First-principles data

With r2SCAN+rVV10, we obtain for C34H32N4O8Zn2 (P-1) a hole mass (at 3° from a) of 18 m_e.

Calculations on YAg3Al2 (Cmmm) with r2SCAN yield an interband ε2 (3 eV) of 14 and an interband ε2 (5 eV) of 6.4.

Calculations on Ag4Zn7Ga (P-3m1) with r2SCAN yield a volume of 16 Å³/atom.

Calculations on SrPt4B4 (I4/m) with r2SCAN yield an absorption of a small sphere in water (400 to 700 nm) of 15 μm²/μm³ and an absorption of a small sphere in water (700 to 1350 nm) of 5.2 μm²/μm³.

Calculations on CePaN2 (R-3m) with r2SCAN yield a states at the Fermi level of 0.57 per eV per atom.

Calculations on C28H28Br2N4O10Zn (P-1) with HSE06 yield a theoretical least direct gap of 3.50 eV and a theoretical band gap with spin-orbit coupling of 3.44 eV.

Calculations on ZnSO4 (F-43m) with HSE06 yield a theoretical least direct gap of 6.50 eV and a theoretical band gap with spin-orbit coupling of 6.49 eV.

With r2SCAN+rVV10, we obtain for BaAu3Sb (Cmcm) a states at Fermi level with spin-orbit coupling of 0.30 per eV per atom.

With r2SCAN, we obtain for La2Cu3InGa4 (P-4m2) an electrons per atom (filled shells, La 5d) of 2.2, a band centre from the Fermi level (filled shells, La 5d) of -2.23 eV, an electrons per atom (filled shells, La 4f) of 0.1, a band centre from the Fermi level (filled shells, La 4f) of -1.65 eV, an electrons per atom (filled shells, Cu 3d) of 9.7 and a band centre from the Fermi level (filled shells, Cu 3d) of -3.18 eV.

Calculations on C9H6AuClN3PS3 (P-1) with r2SCAN+rVV10 yield a mean Bader basin volume (Au) of 30.2 Å³, a mean Bader basin volume (C) of 11.1 Å³, a mean Bader basin volume (P) of 9.5 Å³, a mean Bader basin volume (N) of 15.8 Å³, a mean Bader basin volume (H) of 6.1 Å³ and a mean Bader basin volume (S) of 24.1 Å³.

Calculations on C4H7AgN2O3 (C2221) with r2SCAN with spin–orbit coupling yield a valence spin splitting of 0.00 meV and a conduction spin splitting of 2 meV.

With r2SCAN+rVV10, we obtain for Au3SnSb (P21/m) a plasma frequency of 4.13 eV, a rms Fermi velocity of 7.32 ×10⁵ m/s, a resistivity times mean free path of 22.5 ×10⁻¹⁶ Ω m², a lowest plasma frequency of 3.40 eV, a highest plasma frequency of 4.89 eV and a resistivity times mean free path along best axis of 16.5 ×10⁻¹⁶ Ω m².